DFT results

TlAg<sub>2</sub>VS<sub>4</sub> in I-42m / r²SCAN / V 3d-band center vs. VBM (occupied states) -2.95 eV / S 3p electron count per atom (filled states) 4.7 / S 3p-band center vs. VBM (occupied states) -3.12 eV
Fr<sub>2</sub>RbEuCl<sub>6</sub> in R-3m / r2SCAN+rVV10 / Cl 3p-band center vs. VBM (occupied states) -1.08 eV
Y<sub>2</sub>H<sub>2</sub>BrCl<sub>3</sub> in P3m1 / r2SCAN+rVV10 / Cl 3p-band center vs. VBM (occupied states) -2.51 eV
Tl<sub>2</sub>BaCaI<sub>6</sub> in R3 / r2SCAN+rVV10 / I 5p-band center vs. VBM (occupied states) -1.38 eV